Simulation summary

Crystal	Space group	Case	Method	Remark	Result
InPtTi	No. 189	-	MACE-MPA-0 (machine-learned potential)	-	lowest Γ-point phonon frequency excluding acoustic modes (imaginary reported as negative) 49.70 cm-1
Cd2CuV	No. 123	-	GGA-PBEsol	not the ground state	density 8.566 g/cc; avg. NN distance rNN 2.844 Å; lattice parameter along the a axis 4.068 Å; cell parameter along the c axis 3.975 Å; average nearest-neighbor distance at the 12-coordinate Cd site 2.855 Å
SrGeS2O8	No. 166	-	MACE-MPA-0 (machine-learned potential)	-	formation enthalpy -1.85 eV/atom
Hf3TiO8	R-3m	at 15 GPa	GGA-PBEsol	-	mean atomic volume 9.7 Å³ per atom